Calculated properties

| crystal | space group | system | functional | remark | result |
|---|---|---|---|---|---|
| cubic La3GdPt4Bi4 | P-43m, No. 215 | Pt-site Zn, 1 out of 8 | DFT (PBE) | - | cell length a 6.955 angstrom; average distance from the dopant site to its 8 nearest neighbors 3.057 angstrom; relative change in mean atomic volume 1.131 % |
| HfZrN2 | P4/mmm | Mo substituting for Zr, 1 in 8 | DFT (PBE) | - | average DOS within approximately ±0.4 eV of the Fermi level 0.322 states/eV per atom |
| monoclinic ordered Mg0.75Zn0.25O | C2/m, No. 12 | Zn-site Au, 1 out of 4 | DFT (PBEsol) | - | total spin magnetic moment of the cell 1 μ_B; maximum local spin moment 0.478 μ_B |
| cubic Cu2O(111) surface | Pn-3m, No. 224 | 7.3 Å thick film | vdW-DF-C09 | doubtful: it includes the strain energy of another functional's geometry | surface energy 1.2 J/m^2 |